Simulation summary

compound & symmetry & system & theory & calculated band gap [eV] \\
\hline
Ru2AgCu3 & Amm2, No. 38 & ε_[001] = +1.5%, uniaxial & DFT-HSE06 & 0.00 \\